Calculated properties

N/Cu(110) at a coverage of 8.4 atoms/nm², recoil ejection of N from the surface, outermost N atom with 4 N-Cu bonds to the surface, 6.308 eV recoil along the outward surface normal, 0.72 nm² cell, 0 K, single trajectory
functional: r²SCAN molecular dynamics
magnetic moment within the N's atomic spheres (at 5.92 fs): 0.00 μB
magnetic moment within the N's atomic spheres (at 12.81 fs): 0.61 μB
magnetic moment within the N's atomic spheres (at 20.25 fs): 1.13 μB
magnetic moment within the N's atomic spheres (at 32.56 fs): 1.68 μB
magnetic moment within the N's atomic spheres (at 47.75 fs): 1.82 μB
magnetic moment within the N's atomic spheres (at 64.55 fs): 1.88 μB